First-principles data

C2 Hf1 Ta1 (space group P4/nmm), (100) facet, 4.8 Å thick film by DFT-PBEsol → work function 3.85 eV
NbW3 (space group P42/mmc), Sn substituting for Nb, 1 in 8 by DFT-HSE06 → substitution energy 1.29 eV
Ba2Pd3AgSb4 (space group P-4m2), neutral Pd vacancy (4-fold site), 30-atom cell, from the pure elements by DFT-PBEsol → defect formation energy 1.05 eV
Mg4B15Ge (space group Cm), middle pair by DFT-r2SCAN (remark: doubtful) → interaction energy of the pair (negative for attraction) -1.210 eV
TaW7 (space group P-4m2), Nb substituting for Ta, 1 in 4 by r2SCAN+SOC → density of states within about 0.4 eV of the Fermi level 0.458 states/eV per atom
Al2 Ba1 Mg1 Si1 (space group Imm2), point defect Mg<sub>Al</sub> (q = 0) (4-fold site), 25-atom simulation cell, with respect to the elemental phases by DFT-HSE06 (remark: doubtful: it includes the strain energy of another functional's geometry) → defect formation energy -0.11 eV
Ca2Zn3Al (space group P63/mmc) by r2SCAN+SOC → density of states within about 0.4 eV of the Fermi level 0.371 states/eV per atom
Ba1 Li1 P1 (space group P6<sub>3</sub>/mmc) by vdW-DF3-opt2 (remark: doubtful: it includes the strain energy of another functional's geometry) → energy of formation -0.99 eV per atom
Pb2FeTaO6 (space group I4/m), (100) surface, 11.2 Å film by DFT-r2SCAN (remark: not the ground state) → largest spin moment on one atom 3.916 μB
B2 Mg2 Rh5 Zn1 (space group P4/mbm), point defect Cd<sub>Mg</sub>, 1 out of 8 by r2SCAN+SOC → substitution energy 1.07 eV
Ba2 H3 N3 Sr4 (space group C2/m) by DFT-r2SCAN → mean electron mass 0.59 electron masses
ordered Hf<sub>4.5</sub>Ti<sub>1.5</sub>Ga<sub>2</sub>N (space group I4mm) by PET-OMAD-S (machine-learned potential) → volume 16.9 Å³ per atom
VRh8, (100) film, about 8 Å thick ({110} on the underlying cubic axes), with Co for the outermost Rh by DFT (LDA) (remark: doubtful) → net moment 0.69 μB per atom
Co2 Si4 Ti1 W1 (space group P2/m) by EV93 → net moment 0.00 μB per atom
Pt7Ag4 (space group C2/m) by HISS → density of states within about 0.4 eV of the Fermi level 0.516 states/eV per atom
Mg1 Pd14 Sb1 (space group P4/mmm), point defect In<sub>Pd</sub> (site 1 of 5), 1 out of 28 by DFT-PBEsol (remark: doubtful) → substitution energy -1.77 eV
F3 In1 Tl1 (space group C2/m), (110) facet, 16.7 Å thick film by vdW-DF-cx → ionization potential 5.72 eV
Re1 S2 Se2 W1 (space group Cm) by rev-vdW-DF2 → density of states within about 0.2 eV of the Fermi level 0.425 states/eV per atom
LiBa3Nb2O9 (space group P-3m1), neutral O vacancy (next to 1 Li and 1 Nb), 30-atom cell by DFT-r2SCAN → mean outward shift of the defect site's first shell of neighbours 0.276 Å, largest shift of a host atom 0.447 Å
Bi1 Ge2 Hf1 O8, (100) slab, roughly 10 Å in thickness, outermost O sites occupied by S by DFT-HSE06 (remark: doubtful) → density of states within about 0.2 eV of the Fermi level 0.213 states/eV per atom
TiV2Mo (space group Fm-3m), (110) surface, 4.3 Å film by DFT-HSE06 → density of states within about 0.2 eV of the Fermi level 1.006 states/eV per atom
VSn3SSe7 (space group Cm) by BEEF-vdW (remark: doubtful: it includes the strain energy of another functional's geometry) → energy of formation -0.37 eV per atom
Fe5 Rh3 (space group Im-3m) by DFT (LDA) → energy of formation 0.10 eV per atom
Zr3NbS8 (space group R-3m) by rVV10 (remark: without LO-TO splitting) → top optical phonon 328 cm⁻¹
ordered W<sub>0.5</sub>Mo<sub>0.5</sub>SeTe (space group Cm), two-dimensional crystal, 2 ML by evGW0@PBEsol → computed band gap 1.62 eV
In5 Sr1 (space group Cmmm) by MACE-MPA-0 (machine-learned potential) (remark: without LO-TO splitting) → top optical phonon 114 cm⁻¹
orthorhombic cobalt diselenide (space group Pnnm), point defect Al<sub>Co</sub>, 1 out of 8 by DFT (LDA) → density of states within about 0.4 eV of the Fermi level 0.691 states/eV per atom
Br1 F2 Rb1 (space group R-3m), (11-20) facet, 6.8 Å thick film by GW (G₀W₀@PBE) (remark: doubtful) → computed band gap 7.83 eV
Ni3 Ti1 Zn2 (space group P-3m1) by r2SCAN+rVV10 → volume 11.9 Å³ per atom
Ba3 Cu2 O9 Ru1 (space group P-3m1), point defect V<sub>Ba</sub> (q = 0) (site 1 of 2), 30 atoms/cell by DFT-PBEsol → density of states within about 0.4 eV of the Fermi level 0.639 states/eV per atom, net spin moment of the cell 0.000 μB, largest spin moment on one atom 0.000 μB
Nb1 Pt1 Si1 (space group Pnma), point defect Zn<sub>Pt</sub>, 1 out of 8 by DFT-PBEsol → density of states within about 0.4 eV of the Fermi level 0.510 states/eV per atom
B1 Ni1 Rh2 Y1 (space group P2/m), point defect Mn<sub>Ni</sub>, 1 out of 6 by DFT-HSE06 → substitution energy 1.18 eV